Calculated properties

Cu2 Hf1 [P6/mmm] by r2SCAN meta-GGA → Im ε_inter at ħω = 0.5 eV 62, Im ε_inter at ħω = 0.75 eV 52, Im ε_inter at ħω = 1 eV 44, Im ε_inter at ħω = 1.25 eV 45, Im ε_inter at ħω = 1.5 eV 36, Im ε_inter at ħω = 2 eV 24
InGa4 [Fmmm] by r2SCAN meta-GGA → Im ε_inter at ħω = 3 eV 4.9, Im ε_inter at ħω = 5 eV 1.0
Ag4 Bi2 Sr1 [R-3m] by r2SCAN meta-GGA → Im ε_inter at ħω = 3 eV 15, Im ε_inter at ħω = 5 eV 5.6
C2 Mn1 Ni1 Y1 [I-4m2] by r2SCAN meta-GGA → Im ε_inter at ħω = 0.5 eV 27, Im ε_inter at ħω = 0.75 eV 23, Im ε_inter at ħω = 1 eV 23, Im ε_inter at ħω = 1.25 eV 23, Im ε_inter at ħω = 1.5 eV 20, Im ε_inter at ħω = 2 eV 17
Ga1 La2 Si3 Zn4 [P-4m2] by r2SCAN meta-GGA → Im ε_inter at ħω = 3 eV 19, Im ε_inter at ħω = 5 eV 7.5
Ag2 Ba2 Pt1 [C2/m] by r2SCAN meta-GGA → Im ε_inter at ħω = 3 eV 8.4, Im ε_inter at ħω = 5 eV 3.5
Cu5 Ge1 Zn1 [Cmmm] by r2SCAN meta-GGA → Im ε_inter at ħω = 3 eV 9.6, Im ε_inter at ħω = 5 eV 6.6
Ti2MnIr [Fm-3m] by r2SCAN meta-GGA → Im ε_inter at ħω = 0.5 eV 18, Im ε_inter at ħω = 0.75 eV 8.7, Im ε_inter at ħω = 1 eV 12, Im ε_inter at ħω = 1.25 eV 21, Im ε_inter at ħω = 1.5 eV 28, Im ε_inter at ħω = 2 eV 42
Pt2 Sc1 Zn1 [Pmmn] by r2SCAN meta-GGA → Im ε_inter at ħω = 3 eV 12, Im ε_inter at ħω = 5 eV 9.6
Ba2Au4Ga3Al [P-4m2] by r2SCAN meta-GGA → Im ε_inter at ħω = 0.5 eV 64, Im ε_inter at ħω = 0.75 eV 39, Im ε_inter at ħω = 1 eV 30, Im ε_inter at ħω = 1.25 eV 29, Im ε_inter at ħω = 1.5 eV 23, Im ε_inter at ħω = 2 eV 22
Ba2 Fe2 La1 O7 [I4/mmm] by r2SCAN+U → Im ε_inter at ħω = 0.5 eV 2.1, Im ε_inter at ħω = 0.75 eV 4.7, Im ε_inter at ħω = 1 eV 4.0, Im ε_inter at ħω = 1.25 eV 4.1, Im ε_inter at ħω = 1.5 eV 2.4, Im ε_inter at ħω = 2 eV 1.2
TiIrGa5 [P4/mmm] by r2SCAN meta-GGA → Im ε_inter at ħω = 3 eV 15, Im ε_inter at ħω = 5 eV 11